Computed values

Within PBEsol, LiCo3C (space group Pm-3m) (spins ferromagnetic) is found to have a near-Fermi-level density of states (DOS, window half-width ≈ 0.2 eV) of 0.995 states/eV per atom, a spin polarization ratio near the Fermi energy of -79.88 % and a largest atomic spin magnetic moment of 0.702 μ_B.

K2Sn2Se5 (space group C2/c) (+1% (010) biaxial strain) was studied in PBEsol, where its longest K–neighbour distance in the first coordination sphere equals 4.191 Å and its (010) out-of-plane strain equals -1.239 %.